Simulation summary

compound & symmetry & system & functional & remark & result \\
\hline
low-cristobalite SiO$_{2}$(101) (single-silanol coverage: 4.9 nm⁻²) & - & gain peak (mostly the O-H stretch of hydrogen-bonded OH bonded to Si; the higher in wavenumber of 2 such) in the infrared difference spectrum (after less before, reacting groups only, field normal to the surface, 20 cm-1 line width) of the step O-H* + HfCp(NMe2)3 → O-Hf(C5H5)(NMe2)2* + HNMe2, supercell cross-section 1.6 nm² & r2SCAN+rVV10 & such values missed their lab check in r2SCAN+rVV10; the product may have lower forms & ν̃_harm 3538 cm^-1 \\
otherwise H-terminated Si(110) & - & band of the Si-H stretch of SiH3 bonded to Si (one mode per cell) at the reacting site after the step SiH3Cl(g) → SiH3* + Cl* (at two bonded surface atoms (bare Si and bare Si)), supercell cross-section 1.3 nm² & rev-vdW-DF2 & the product may have lower forms & ν̃_harm 2177 cm^-1 \\
hydroxyl-terminated α-Al$_{2}$O$_{3}$(0001) (15.3 μ-OH/nm²) & - & band of the bend of OH bonded to two Al (the 4th highest in wavenumber of 4 such; 3 modes per cell) at the reacting site after the step O-H* + Hf(MeCp)2Me(OMe) → O-Hf(MeCp)2(OMe)* + CH4, supercell cross-section 1.4 nm² & rev-vdW-DF2 & such values missed their lab check in r2SCAN+rVV10; the product may have lower forms; less sure, as it couples to atoms that were held & intensity-weighted harmonic frequency ΣI_iω_i/ΣI_i 613 cm^-1 \\
hydroxylated ($\bar{1}$11) surface of monoclinic HfO$_{2}$ with 2.3 terminal OH/nm² and 2.3 bridging OH/nm² & - & band of the bend of OH bonded to two Hf (the lower in wavenumber of 2 such; one mode per cell) at the reacting site before the step OH* + CF3COOH → O2CCF3* + H2O, supercell cross-section 1.3 nm² & DFT (PBEsol) & such values missed their lab check in r2SCAN+rVV10 & ν̃_harm 1022 cm^-1 \\
β-Si$_{3}$N$_{4}$(0001) functionalized with NH$_{2}$ at 6.0/nm² and NH at 6.0/nm² & - & gain peak (mostly the scissor of NH2 bonded to Si) in the infrared difference spectrum (after less before, reacting groups only, field normal to the surface, 20 cm-1 line width) of the step N-H* + SiMe3Cl → N-SiMe2Cl* + CH4, supercell cross-section 1.5 nm² & r2SCAN+rVV10 & such values missed their lab check in r2SCAN+rVV10; the product may have lower forms & ν̃_harm 1548 cm^-1 \\
c-In$_{2}$O$_{3}$ & - & O self-interstitial adjacent to substitutional Ga on the In site, charge +2, C1 symmetry, local vibrational mode: the 2nd highest of 2, an asymmetric O-O-O stretch & HSE06 at r2SCAN's lattice & its lab check passed, but had no case like this & ν$_{harm}$ 880 cm^-1 \\
clean Cu(111) surface & - & band of the bend of CH bonded to two C (mixed with the C-C stretch of CH bonded to two C; the highest in wavenumber of 8 such; 2 modes per cell) at the reacting site after the step aniline → NHPh* + H* (aniline dissociates at a bond to H), supercell cross-section 0.9 nm² & r2SCAN+rVV10 & such values missed their lab check in r2SCAN+rVV10; the product may have lower forms & intensity-weighted harmonic frequency ΣI_iω_i/ΣI_i 1479 cm^-1; ω$_{harm}$ (D in place of H) 1357 cm^-1 \\
β-Ga2O3 & C2/m & C on O's site next to interstitial H, charge +3, at a 3-fold site of O, C1 but nearly Cs symmetry, local vibrational mode: the 3rd highest of 5, a bend or wag of H across its bond to C & r2SCAN meta-GGA & - & ν$_{harm}$ 1351 cm^-1; harmonic vibrational frequency of the deuterated defect (H → D) 991 cm^-1; harmonic frequency with ¹³C substituted for ¹²C at the defect C atom 1350 cm^-1 \\
hydrogen-terminated Si$_{0.5}$Ge$_{0.5}$(100) (2×1 reconstruction, one hydrogen atom at each end of every dimer) & - & band of the torsion of CH3 bonded to N (mixed with the skeletal bend at Hf bonded to three N and Si; motion of the slab's own bonds; 4 modes per cell) at the reacting site after the step Si-H* + Hf(NMe2)4 → Si-Hf(NMe2)3* + HNMe2, supercell cross-section 1.2 nm² & r2SCAN+rVV10 & one random arrangement of the alloy; the product may have lower forms & intensity-weighted harmonic frequency ΣI_iω_i/ΣI_i 316 cm^-1; ω$_{harm}$ (D in place of H) 265 cm^-1 \\
4H-SiC & - & interstitial O atom adjacent to substitutional P on the Si site, 4H polytype, charge +1, C1 symmetry, local vibrational mode: the 2nd highest of 3 found about its light atoms, mostly of atoms other than the defect's O and P, in a phonon gap & RPBE at r2SCAN's lattice & its lab check passed, but had no case like this; the defect has a further local mode, which wasn't calculated & ν$_{harm}$ 710 cm^-1 \\
hydroxylated monoclinic ZrO$_{2}$($\bar{1}$11) slab carrying 4.5 bridging OH groups per square nanometer & - & band of the bend of OH bonded to two Zr (the lower in wavenumber of 2 such; 2 modes per cell) at the reacting site before the step O-H* + HfCl4 → O-HfCl3* + HCl, supercell cross-section 1.3 nm² & rev-vdW-DF2 & such values missed their lab check in r2SCAN+rVV10 & intensity-weighted harmonic frequency ΣI_iω_i/ΣI_i 699 cm^-1 \\
gaseous SbClBr⁻ & - & triplet, anion of: bromochloroantimony & ωB97X-D3(BJ) & a ground state's spin is unsure & harmonic vibrational wavenumber (mode 1 of 4, in increasing order) 38 cm^-1; harmonic vibrational wavenumber (mode 2 of 4, in increasing order) 38 cm^-1; harmonic vibrational wavenumber (mode 3 of 4, in increasing order) 149 cm^-1; harmonic vibrational wavenumber (mode 4 of 4, in increasing order) 225 cm^-1 \\
hexagonal GaN & - & interstitial H atom adjacent to substitutional B on the Ga site, charge +1, Cs symmetry, local vibrational mode: the 2nd highest of 13 & HSE06 at r2SCAN's lattice & - & ν$_{harm}$ 961 cm^-1 \\
clean Ru(0001) surface & - & band of the skeletal bend at Mo bonded to five F and three Ru (mixed with the skeletal bend at Ru bonded to F and 9 Ru; Ru-F stretch of F bonded to Mo and Ru; 5 modes per cell) at the reacting site after the step MoF6 → MoF5* + F*, supercell cross-section 1.0 nm² & DFT (PBEsol) & such values missed their lab check in r2SCAN+rVV10; the product may have lower forms & intensity-weighted harmonic frequency ΣI_iω_i/ΣI_i 353 cm^-1 \\
otherwise H-terminated Ge(110) & - & band of the scissor of AsH2 bonded to Ge (one mode per cell) at the reacting site after the step AsH3(g) → AsH2* + H* (at two bonded surface atoms (bare Ge and bare Ge)), supercell cross-section 1.4 nm² & r2SCAN+rVV10 & the product may have lower forms & ν̃_harm 975 cm^-1; ω$_{harm}$ (D in place of H) 694 cm^-1 \\
clean Si0.75Ge0.25(001)-2×1 & - & band of the wag of SiH2 bonded to two Si (mixed with the twist of SiH2 bonded to two Si; one mode per cell) at the reacting site after the step Si2H6(g) → Si2H5* + H* (at the two atoms of one dimer (bare Si and bare Si)), supercell cross-section 2.4 nm² & rev-vdW-DF2 & the product may have lower forms & ν̃_harm 625 cm^-1 \\
sinoite (Si$_{2}$N$_{2}$O) & - & O-on-N antisite defect adjacent to a N-on-O antisite defect, charge 0, C1 symmetry, local vibrational mode: the 2nd highest of 2, in a phonon gap & PBEsol at r2SCAN's lattice & its lab check passed, but had no case like this; may lie within the host's longitudinal optical band & ν$_{harm}$ 792 cm^-1 \\
gaseous Rh(CO) & - & name: carbonylrhodium & ωB97X-D3(BJ) & - & harmonic vibrational wavenumber (mode 1 of 4, in increasing order) 313 cm^-1; harmonic vibrational wavenumber (mode 2 of 4, in increasing order) 314 cm^-1; harmonic vibrational wavenumber (mode 3 of 4, in increasing order) 505 cm^-1; harmonic vibrational wavenumber (mode 4 of 4, in increasing order) 2130 cm^-1 \\
gaseous TiF2Cl⁺ & - & singlet, cation of: chlorodifluorotitanium & ωB97X-D3(BJ) & - & harmonic vibrational wavenumber (mode 1 of 6, in increasing order) 124 cm^-1; harmonic vibrational wavenumber (mode 2 of 6, in increasing order) 171 cm^-1; harmonic vibrational wavenumber (mode 3 of 6, in increasing order) 206 cm^-1; harmonic vibrational wavenumber (mode 4 of 6, in increasing order) 569 cm^-1; harmonic vibrational wavenumber (mode 5 of 6, in increasing order) 852 cm^-1; harmonic vibrational wavenumber (mode 6 of 6, in increasing order) 900 cm^-1 \\
HfSiO$_{4}$ & I4$_{1}$/amd & interstitial H atom adjacent to a Si vacancy defect, charge -3, C1 but nearly Cs symmetry, local vibrational mode: the only one, mainly a stretch of O-H & PBEsol at r2SCAN's lattice & - & ν$_{harm}$ 3060 cm^-1 \\
2H-MoS$_{2}$ & P6$_{3}$/mmc & substitutional Cl on the S site adjacent to substitutional C on the S site, 2H polytype, at the measured lattice, charge -1, C3v symmetry, local vibrational mode: the 2nd highest of 2 & DFT (PBEsol) & - & ν$_{harm}$ 601 cm^-1 \\
A-La$_{2}$O$_{3}$ & - & O self-interstitial adjacent to substitutional Zr on the La site, charge -1, C3 but nearly C3v symmetry, local vibrational mode: the highest of 2, an asymmetric Zr-O-O stretch & PBEsol at r2SCAN's lattice & its lab check passed, but had no case like this & ν$_{harm}$ 712 cm^-1 \\